Simulation summary

With LC-ωPBE-D3(BJ)/SMD//B3LYP-D4, we obtain for the aqueous cleavage of the Si-N bond of Si(NHSiH3)2(OH)-NHSiH3 (a cluster model of silicon nitride) by H3PO4 with H3O⁺ (3 further explicit waters, etchant at 1 mol/L, its parts already together, associative path) (remark: this method missed its lab check; the change with temperature is unreliable; ωB97M-V's Si-N barriers are far below those from measured etch rates) a decadic logarithm of the Eyring–Polanyi rate per bond in s⁻¹ at 80 °C with the pre-formed etchant complex at 1 mol dm⁻³ of 5.3 and a decadic logarithm of the Eyring–Polanyi rate per bond in s⁻¹ at 160 °C with the pre-formed etchant complex at 1 mol dm⁻³ of 4.7.